Simulation summary

- β-Si₃N₄(0001) surface with 6.0 NH₂ groups and 6.0 NH groups per nm², etch step (*N)2(*NH)SiF + HCl(g) + NH3(g) → (*N)2SiClF···*NH2 + NH3(g) (HCl adding across the Si-N back bond (to *NH), with NH3 as the proton's relay), cell area 1.50 nm²: transition-state theory on HSE06-D3(BJ)//r2SCAN+rVV10 (remark: r2SCAN+rVV10 missed its lab check on barriers; a higher saddle may lie on the way; a proton is already shared or passed in the adsorbed state; the saddle covers only a later part of the step) log10 of the forward rate constant (s⁻¹) at 25 °C, starting from the adsorbed reactant -36.2, log10 of the forward rate constant (s⁻¹) at 250 °C, starting from the adsorbed reactant -15.2, log10 of the forward rate constant (s⁻¹) at 600 °C, starting from the adsorbed reactant -4.1
- α-cristobalite SiO₂(101) surface with 4.9 single silanol groups/nm², reaction O-GaCl2* + H2O → O-GaCl(OH)* + HCl (co-reactant's ligand exchange; following O-H* + GaCl3 → O-GaCl2* + HCl; the grafted Ga is bonded to one O and one OH of the surface), cell area 1.63 nm²: transition-state theory on r2SCAN+rVV10 (remark: this method missed its lab check on barriers; a higher saddle may lie on the way) log_10 k(400 °C) for barrier crossing by the adsorbed reactant (k in s⁻¹) 2.7
- dimer-reconstructed Si(100)-(2×1) surface with each dimer atom capped by one Br, etch step (*Si)2SiBr2 → the surface without it + SiBr2(g) (SiBr2 leaving; once the site has reacted with 1 Br2), 1.18 nm² supercell: transition-state theory on r2SCAN+rVV10 (remark: this method missed its lab check on barriers; includes the strain of a crowded layer; one ligand starts as a bridge to another atom; other bonds change too) lg(k/s⁻¹) for passage over the barrier at 25 °C -5.3, lg(k/s⁻¹) for passage over the barrier at 250 °C 2.6, lg(k/s⁻¹) for passage over the barrier at 600 °C 6.8